Computed values

the gas-phase dissociative ionization e⁻ + Co(SiCl3)(CO)3 → Co(CO)3⁺ + SiCl3 + 2 e⁻ | B2GP-PLYP-D3(BJ)//ωB97X-D3(BJ) (remark: not checked against measurements; the double hybrid and the other functionals disagree) | thermochemical onset at 0 K 10.93 eV
amorphous HfO2 with 6.7 OH per nm², reaction [C4H4N]* + Hf(NMe2)4 → NMe2* + [C4H4N]Hf(NMe2)3 (Hf(NMe2)4 = tetrakis(dimethylamido)hafnium) at a full inhibitor layer of pyrrole (bound by pyrrole + OH* → C4H4N* + H2O; 3.3 per nm²), less one molecule per cell,, 1.19 nm² cell | HSE06-D3(BJ)//r2SCAN+rVV10 (remark: not checked against measurements; one patch of a glass that a learned potential made) | reaction energy from the separated reactants to the adsorbed products -0.81 eV | overall reaction energy, separated reactants to separated products 0.01 eV
otherwise uncovered Si0.5Ge0.5(001)-2×1, commensurate with the silicon lattice at −2.0% strain, reaction SiH2* → SiH* + H* (decomposition of an adsorbed fragment; the group's H moves to a surface Ge atom that is bonded to its site) bridging neighbouring atoms of two dimers in one row (Si and Si), cell cross-section 2.36 nm² parallel to the surface | HSE06-D3(BJ)//r2SCAN+rVV10 (remark: r2SCAN+rVV10 missed its lab check on barriers; one random arrangement of the alloy; the reference surface relaxed to a lower form) | forward reaction barrier, E_a,fwd 1.22 eV | reverse barrier height E_b,rev 0.66 eV
bare TiN(100), reaction [CH3O]* + Hf(NMe2)4 → NMe2* + [CH3O]Hf(NMe2)3 (Hf(NMe2)4 = tetrakis(dimethylamido)hafnium) at a full inhibitor layer of trimethoxy(propyl)silane (bound by Si(nPr)(OMe)3 → SiC5H13O2* + CH3O*; 1.7 per nm²), less one molecule per cell,, 1.78 nm² cell, gas at 10 Pa | transition-state theory on r2SCAN+rVV10 (remark: not checked against measurements; from a constrained structure, not a true saddle; in the adsorbed product the ligand only bridges to the surface; its electronic state is in doubt; the constraint may raise the top; the products lie above the transition state; with estimated vibrations) | lg(r_net / s⁻¹) per site, competing pathways excluded, T = 150 °C 1.8 | lg(r_net / s⁻¹) per site, competing pathways excluded, T = 250 °C 0.1 | lg(r_net / s⁻¹) per site, competing pathways excluded, T = 350 °C -1.1
unsupported (011) nanosheet comprising 7 cationic layers of m-ZrO2 (P21/c), pristine surface | one-shot HSE06 on r2SCAN+rVV10 orbitals and geometries (remark: not checked against measurements; the k-mesh can miss a band edge) | depth of the valence band maximum below the higher of the two surface vacuum levels 7.17 eV | ionization potential (IP) at the face with the lower vacuum level 6.78 eV | EA (higher-vacuum-level surface) 2.04 eV | depth of the conduction band minimum below the lower of the two surface vacuum levels 1.65 eV | calculated energy gap (counting any surface states) 5.1 eV
180° (010) wall between ferroelectric domains of Pca21 orthorhombic Hf0.929Ti0.071O2, inverted tetragonal order, polar layers lined up across the wall, wall region of Pbca type, single disorder realization, 168 sites | r2SCAN+rVV10 | average hafnium bond length within a domain 2.141 Å | average titanium bond length within a domain 2.077 Å | l_av(Hf), domain wall 2.141 Å
the aqueous conversion of [Zr(NH3)(OH)2(H2O)5]²⁺ (dodecahedral, singlet) to [Zr(NH3)(OH)2(H2O)4]²⁺ (pentagonal bipyramidal, singlet), balanced by liquid water | r2SCAN-D4/SMD//B3LYP-D4 with no outer waters (remark: not checked against measurements) | standard Gibbs free energy change at 25 °C -5.6 kJ mol⁻¹
N on O's site in amorphous In-Ga oxide (In:Ga = 1:2), at an O site originally bonded to Ga at 1.84 Å, Ga at 1.88 Å, In at 2.17 Å | r2SCAN (remark: a learned potential made the glass; not checked against measurements, and a related check on crystals missed; one site in one model) | V_O filling energy per ½N2 (charge 0 vacant, -1 occupied, ε_F at the CBM, negative if energy is released) -0.33 eV | V_O filling energy per ½N2 (charge +2 vacant, -1 occupied, ε_F at the CBM, negative if energy is released) 1.28 eV
gas-phase electron-impact dissociative ionization SiFBr2I + e⁻ → Br⁺ + SiFBrI + 2e⁻ | B2GP-PLYP-D3(BJ)//ωB97X-D3(BJ) (remark: not checked against measurements) | thermochemical onset at 0 K 15.48 eV
pristine β-Mo2N(001), surface N atom (bonded to 6 Mo; 2.3 Å below the surface's top heavy atom; one of 8 alike) | PBEsol ΔSCF on r2SCAN+rVV10 geometries (remark: its lab check passed, but had no case like this) | N 1s XPS peak position on a Fermi-referenced binding-energy scale calibrated with one measured line 398.59 eV | ΔE_B(N 1s) relative to the substrate line 0.17 eV
amorphous SiO2 surface model (OH coverage = 4.1 nm⁻²), band of the twist of CH2 bonded to C and N (mixed with the rock of CH3 bonded to C; 3 modes per cell) at the reacting site after the step O-H* + Hf(NEtMe)4 → O-Hf(NEtMe)3* + HNEtMe, cell covering 1.5 square nanometres | r2SCAN+rVV10 (remark: not checked against measurements; one small patch, and a learned potential made the glass; the product may have lower forms) | infrared intensity per cell for polarization perpendicular to the surface 8.5 km/mol
step in which adsorbed CHC and adsorbed O react to give adsorbed C2 and adsorbed OH on Ru(10-11) | harmonic transition-state theory on r2SCAN+rVV10//rev-vdW-DF2 (remark: the same calculation in rev-vdW-DF2 missed its lab check on barriers) | 200 °C forward rate constant per site at unit coverages, log10(k/s⁻¹) -3.7 | 300 °C forward rate constant per site at unit coverages, log10(k/s⁻¹) -0.8 | 400 °C forward rate constant per site at unit coverages, log10(k/s⁻¹) 1.3 | log₁₀(k_−1/s⁻¹), reverse step, per site with θ = 1 for each reacting adsorbate, T = 300 °C 6.9